Within r2SCAN, Sn on Zn's site next to a vacancy of O in wurtzite ZnO (P63mc) (in its lowest form at each charge) (remark: not checked against measurements) is found to have an algebraically smallest eigenvalue of Pij, the elastic dipole tensor, in the +2 charge state with EF at the valence-band edge (positive if the crystal expands) of 8.7 eV, an intermediate principal component of the defect elastic dipole in charge state +2, Fermi energy at the valence-band maximum, positive for a defect that expands the host of 10.5 eV and a most positive principal value of the elastic dipole tensor for charge state +2, Fermi level pinned at the VBM (positive for an expansive defect) of 11.1 eV.
A Ga atom (bonded to 5 O at 1.87 to 2.09 Å) in amorphous In-Ga-Zn-O (In:Ga:Zn = 3:1:1) (undefected host, quenched structure no. 7) was studied in r²SCAN with semicore states (remark: such values missed their lab check; a learned potential made the glass), where its ⁷¹Ga NMR quadrupolar coupling parameter C_Q equals -29.1 MHz.
Within r2SCAN, a Li-for-Ga substitution neighboring a B-for-Ga substitution in GaN (charge -1, C1 symmetry, atom: the defect's Li, with 3 N as neighbours) is found to have a largest wavenumber from the one-atom partial Hessian (rest of the lattice frozen) of 521 cm⁻¹, an Einstein wavenumber along the intermediate principal axis (all other atoms fixed) of 510 cm⁻¹ and a lowest principal Einstein frequency of the atom with the rest of the lattice held fixed of 328 cm⁻¹.
Within HSE06 on r²SCAN geometries, interstitial H at the core of the pure-edge Lomer dislocation with As core atoms in GaAs (F-43m) (Burgers vector 1/2⟨110⟩, line along ⟨110⟩, glide plane (001), core structure: 5/7 ring, one defect per 16.0 Å of line) (remark: not checked against measurements; includes the potential of a charged line, which depends on the cell; the crystal between the cell's cores is strongly sheared) is found to have a Fermi level above the bulk VBM at which the defect at the core changes between charge states +1 and -1 of 0.41 eV.
Within r²SCAN+rVV10, a shorted capacitor of wurtzite Al0.67Sc0.33N (0001) between Ti-ended TiN(111) electrodes (8 cation planes thick, ordered alloy with zigzag chains of the rarer cation, rock-salt TiN strained to fit the film, abrupt single-domain model, with 1/3 N removed and 1/3 O added for each outermost cation at its top interface, polarized away from the top interface, planes counted from the interface that the polarization points away from) (remark: not checked against measurements; the electrode is strained by up to 5.6%) is found to have a LDOS at EF (cation plane 1) of 0.065 per eV per cation, a LDOS at EF (cation plane 2) of 0.0037 per eV per cation, a LDOS at EF (cation plane 3) of 0.00046 per eV per cation, a LDOS at EF (cation plane 4) of 7.7e-05 per eV per cation, a LDOS at EF (cation plane 5) of 0.00018 per eV per cation and a LDOS at EF (cation plane 6) of 0.00090 per eV per cation.
The band of the N-H stretch of hydrogen-bonded NH bonded to two Si (one mode per cell) at the reacting site after the step O-H* + HfCl4 → O-HfCl3* + HCl on β-Si₃N₄(0001) surface terminated with 6.0 OH and 6.0 NH per nm² (computational cell 1.5 nm² in area) was studied in rev-vdW-DF2 (remark: the product may have lower forms), where its avg. bond length (stretching bonds) equals 1.025 angstrom.
a freestanding ZrO₂ membrane with (001) faces and 6 cation layers, derived from the tetragonal P42/nmc polymorph (orientation given for a 3.6 × 3.6 × 5.2 Å bulk cell, top and bottom each with 1 × (O exchanged for 2 F) per 26 Å²) was studied in PBEsol on r²SCAN+rVV10 geometries (remark: not checked against measurements; the film left that phase as it relaxed, and what it became depends on the search), where its surface excess energy per unit area, averaged over the top and bottom surfaces and referenced to the crystal and free HF and H₂O at 0 K equals -0.258 J m⁻² and its relative energy ΔE with the bulk m-phase (P21/c) and isolated HF and H₂O at 0 K as reference states equals 9.3 meV per cation.
Within harmonic transition-state theory on RPBE//rev-vdW-DF2, the reaction Ru(Me-amd)2* + O* → Ru(CH3NC(CH3)NCH2)(Me-amd)* + OH* on Ru(10-15) (Me-amd: N,N'-dimethylacetamidinate) (remark: the barrier may be far too high, as the path may not begin at the reactant's lowest pose) is found to have a base-10 logarithm of the per-site forward rate constant in s⁻¹ at 200 °C and unit coverages of -5.8, a base-10 logarithm of the per-site forward rate constant in s⁻¹ at 300 °C and unit coverages of -2.6, a base-10 logarithm of the per-site forward rate constant in s⁻¹ at 400 °C and unit coverages of -0.4 and a log10 of the reverse rate constant in s⁻¹ at 300 °C, per site at unit coverages of -2.3.
A W-for-Hf substitution neighboring a N-for-O substitution in ordered Hf₀.₅Zr₀.₅O₂ (Pc) (polar orthorhombic phase, Hf and Zr in alternate (001) planes, charge 0, spin 1/2, on the O site with 2 Hf and 1 Zr at a mean 2.11 Å, about C1 symmetry, nucleus: N with 1 W at 1.77 Å, 1 Hf at 2.26 Å and 1 Zr at 2.33 Å, part of the defect, 1.77 Å from the atom with the most spin) was studied in r²SCAN on HSE06 geometries, where its quadrupolar coupling constant CQ for nitrogen-14 equals -1.83 MHz and its spin density integrated over the atom's Voronoi cell equals -0.041 electrons.
the reaction SiH4* → SiH3* + H* on Co/Si-terminated CoSi(100) precovered with 3.4 CH2CHCH2 per nm² (1.17 nm² cell) was studied in rev-vdW-DF2 (remark: the layer rearranges into a higher form than its reference, and a lower one may exist), where its length of the breaking Si-H bond in the transition state equals 2.44 angstrom, its modulus of the imaginary harmonic frequency of the transition structure on a rigid slab equals 370 cm⁻¹, its transition-state net Bader charge of the adsorbate equals -0.20 e and its zero-point vibrational energy correction to the forward reaction barrier equals -0.06 eV.
A missing Si atom neighboring a P-for-Si substitution in 3C-SiC (3C polytype, charge state 0, S = 3/2, approximately Cs symmetry) was studied in DD-PBE0 on HSE06 geometries, where its total spin population on the C atoms equals 2.84 electrons, its total spin population on the P atoms equals 0.01 electrons and its total spin population on the Si atoms equals 0.15 electrons.
A surface Mo atom (bonded to 2 O and 10 Mo, and to Mo of the adsorbate; 1.2 Å below the adsorbate-free surface's top heavy atom) beside the adsorbed product of the step MoO2Cl2 → MoO2Cl* + Cl* on Mo(110) slab with a p(2×1) array of O adatoms in threefold-coordinated hollows (½ monolayer) (surface coverage 0.89 nm⁻²) was studied in r²SCAN+rVV10 (remark: the product may have lower forms), where its shortest Mo–O bond length equals 2.05 angstrom, its longest Mo–O bond length equals 2.09 angstrom, its minimum bond distance r_min(Mo–Mo) equals 2.65 angstrom, its maximum Mo–Mo bond length equals 3.23 angstrom and its bond distance r(Mo–Mo) to the adsorbate equals 2.57 angstrom.
N diffusing inward at the Si-terminated hexagonal MoSi₂(10-11) surface (N overlayer of areal density 5.6 nm⁻² (4 atoms per cell), most weakly held atom penetrating from its optimal site no more than 2.15 Å beneath the surface to its optimal site 2.15 to 4.3 Å beneath it, remainder left adsorbed) was studied in rev-vdW-DF2 (remark: not checked against measurements; the layer reconstructs the surface, and other reconstructions may be lower; metastable, as a structure with another adatom moved lies lower; a lower route may have been missed), where its ZPE-uncorrected overall barrier equals 2.17 eV, its ZPE correction to the activation energy equals -0.03 eV and its prefactor of the rate constant at 300 °C equals 7.6e+12 s⁻¹.
Within r2SCAN, polar orthorhombic (Pca21) ZrO2 with Ga on 6.25% of the cation sites and compensating vacancies on 1.56% of the O sites ((111) film at +2% biaxial strain, one quasi-random Zr30Ga2O63 cell, uniform polarization reversal with oxygen crossing the cation planes, through Pbcm) (remark: the same calculation in r2SCAN+rVV10 missed its lab check; real films switch at far lower fields) is found to have an intrinsic coercive field from the maximum slope of the switching path, forward of 14.0 MV/cm and a backward-switching intrinsic Ec, from the steepest gradient of the energy–polarization path of 14.4 MV/cm.
An O atom (bonded to 2 Ga and 1 Zn; 2.99 Å from the defect) at an O vacancy holding one H (charge +1; as H on metal; the missing O was bonded to 2 Ga and 1 Zn; nearest metals Ga at 1.7 Å, Zn at 3.0 Å, Ga at 3.0 Å, Ga at 3.2 Å and Ga at 3.5 Å) in amorphous Ga-Zn oxide (Ga:Zn = 2:1) was studied in r2SCAN (remark: not checked against measurements; a learned potential made the glass; includes a lasting rearrangement of the glass; without the cell's charged background, about 0.2 eV higher per unit of positive charge; with the core hole its sign may differ), where its initial-state contribution to the O 1s binding energy shift from the average over O atoms in the defect-free film equals -0.11 eV and its initial-state ΔBE(O 1s) vs. the same atom without the defect equals 0.11 eV.
Within RPBE, Ge (P63/mmc) (hexagonal-diamond structure, in tension along [10-10], other stresses relaxed) (remark: not checked against measurements) is found to have a critical engineering strain εc at peak tensile stress of 20 %.
a freestanding HfO₂ membrane with (100) faces and 6 cation layers, derived from the antipolar orthorhombic Pbca polymorph (indexing cell 10.0 Å × 5.2 Å × 5.0 Å, HCl uptake of 2 per 26 Å² per side) was studied in HSE06 on r²SCAN+rVV10 geometries (remark: not checked against measurements; the bare film is only metastable), where its mean HCl uptake energy per molecule, relative to the adsorbate-free film (negative if downhill) equals -1.687 eV.
Within HSE06 ΔSCF on r²SCAN+rVV10 geometries, a surface Al atom (bonded to 3 N, and to P of the adsorbate; 1.7 Å below the adsorbate-free surface's top heavy atom) beside intact adsorbed PH3 on AlN(0001), with three F for every four top Al atoms (coverage 1.00 per nm²) (remark: its lab check passed, but had no case like this; the slab has an unscreened polarization field; the slab's own field lowers the top's lines by roughly 0.55 eV against the substrate's; its calibration, in a metal, may not carry over; a bond of the surface opens) is found to have an Al 2p3/2 core-level binding energy (CLBE, from the surface's pre-adsorption vacuum level, aligned to one measured peak) of 80.07 eV.
Within rev-vdW-DF2, solid Cr(C12H18)(CO)3 (C12H18 has SMILES Cc1c(C)c(C)c(C)c(C)c1C) (molecular solid, Pbca (No. 61), 8 formula units per unit cell) (remark: this method missed its lab check on differences between like compounds; probably too high, as the crystal has no thermal expansion or disorder) is found to have a molar sublimation entropy Δ_subS_m(298 K, 1 bar) of 218 J/(mol K).
Within r2SCAN, CdS (P6₃mc) (hexagonal wurtzite, tensile loading parallel to [2-1-10], cell otherwise free to deform) is found to have an ε_trans along [0001] at ε_axial = +1% of -0.2 %, an ε_trans along [0001] at ε_axial = +2.5% of -0.6 %, an ε_trans along [0001] at ε_axial = +5% of -1.3 %, an ε_trans along [0001] at ε_axial = +7.5% of -2.0 %, an ε_trans along [0001] at ε_axial = +10% of -2.8 % and an ε_trans along [0001] at ε_axial = +12.5% of -3.7 %.
An In atom (bonded to 6 O; 2.88 Å from the defect) at an O vacancy (charge +2; the missing O was bonded to 2 In and 2 Ga; nearest metals Ga at 1.7 Å, Ga at 2.2 Å, In at 2.5 Å, In at 2.9 Å and Ga at 3.1 Å) in amorphous In-Ga-O with In:Ga = 1:5 was studied in r2SCAN (remark: such values missed their lab check, which had only other elements; a learned potential made the glass; includes a lasting rearrangement of the glass), where its ¹¹⁵In C_Q equals -132 MHz and its electric field gradient asymmetry parameter equals 0.49.
Within harmonic transition-state theory on optB88-vdW//rev-vdW-DF2, CF₂O* → CF₂* + O* on Ir(100) (remark: the same calculation in rev-vdW-DF2 missed its lab check on barriers) is found to have a base-10 logarithm of the forward reaction rate constant in s⁻¹ at 200 °C of 7.2, a base-10 logarithm of the forward reaction rate constant in s⁻¹ at 300 °C of 8.2, a base-10 logarithm of the forward reaction rate constant in s⁻¹ at 400 °C of 8.8, a log10 of the reverse rate constant in s⁻¹ at 300 °C, per site at unit coverages of 5.8 and a log10 of the probability of reaction per surface impingement from the gas at 300 °C of -3.0.
The reaction Ge-S + H2 → Ge-H + H-S of one molecule with one Ge-S bond in amorphous GeS₂ network (attack on the Ge of an GeS4 unit at one 2.33 Å bond chosen for a low saddle point, leaving S shared by 3 Ge at 76° and 81° to that bond) was studied in PBE0-D3(BJ) on r²SCAN+rVV10 geometries (remark: the same calculation in r2SCAN+rVV10 missed its lab check on reaction energies; a learned potential made the glass), where its ΔEr with respect to the isolated gas molecule and the empty glass host (exothermic if < 0) equals -0.47 eV.
A substitutional Sn impurity neighboring a substitutional N impurity in Si (spin magnetic moments of 1 and 0 μB in charge states 0 and -1, respectively) was studied in r²SCAN + one-dimensional multiphonon theory with HSE06 coupling (remark: from an extrapolated curve; other routes probably dominate; such values missed their lab check badly, and real capture can be far faster), where its σp (direct multiphonon, 300 K, q = -1) equals 3.8e-17 cm².